Crystal, Symmetry, Case, Theory, Remark, Ionisation energy [eV]
SnSr2 (001) surface, No. 62, 20.0-Å-thick slab, HSE06, -, 2.61
SnSc2MgO6, -, "thin (10-10)-oriented layer, thickness ≈ 9 Å, indices referred to the ordered cell, Ga substituted for the outermost Sc", PBEsol, -, 6.17
Sn3S4Se2, No. 146, "freestanding sheet, 1 layer thick", MS-PBEl, doubtful, 6.38
Al2CaSe4, -, "thin (100)-oriented layer, thickness ≈ 7 Å, indices referred to the ordered cell, S substituted for the outermost Se", r2SCAN, -, 6.65
RuLi2Br6, No. 162, "freestanding sheet, 2 monolayers", r2SCAN+D3(BJ), -, 6.49
GaSe, -, "As atom occupying a Se lattice site in a sheet, 1 out of 18", r2SCAN, -, 5.78
GdFeO3-type MnBiO3 (100) surface, -, 5.6-Å-thick slab, HSE06, -, 5.92
TaWReS6, Cm, "sheet, 2 layers", optB88-vdW, doubtful, 5.45
Pb2HgBr4 (001) surface, No. 12, 21.7-Å-thick slab, PBEsol, -, 6.41
CsClF (110) surface, No. 139, 12.0-Å-thick slab, r2SCAN+SOC, -, 6.31
half-Heusler RhTiSb (110) surface, -, 10.7-Å-thick slab, BEEF-vdW, -, 4.41
LaHBr2, No. 194, "freestanding sheet, 3 monolayers", r2SCAN+rVV10, -, 7.43
SnCu2Cl6, -, freestanding sheet, LDA, -, 6.03
Cd2ZnS2Te, P3m1, "(11-20) surface, 6.2 Å film", PBEsol, -, 5.56
LiC2HO2 (110) surface, No. 2, 8.9-Å-thick slab, PBEsol, -, 6.51
Ag2TeI4, I4/m, "(100) surface, 16.0 Å film", LDA, -, 6.22
CoBaTe2O8 (100) surface, No. 12, 8.4-Å-thick slab, r2SCAN+rVV10, -, 6.11
SrO2 (100) surface, No. 63, 7.7-Å-thick slab, PBEsol, -, 4.09
AlGa2NP2 (100) surface, No. 119, 7.3-Å-thick slab, r2SCAN+D3(BJ), -, 5.32
tetragonal YNbO4, I41/a, "(001) surface, 10.9 Å film", HSE12, -, 8.68
Sr2OTe (110) surface, No. 63, 8.1-Å-thick slab, MS-B86bl, -, 4.09
PtSn2S4Se2, -, "neutral Sn-site vacancy (next to 3 S and 3 Se) in a sheet, 27-atom host supercell", r2SCAN+SOC, doubtful, 6.23
CuPtF6, R-3, "(10-10) surface, 5.8 Å film", LDA, -, 8.78
LuFrS2, -, "thin (11-20)-oriented layer, thickness ≈ 8 Å, indices referred to the ordered cell, Cs substituted for the outermost Fr", HSE06, -, 4.79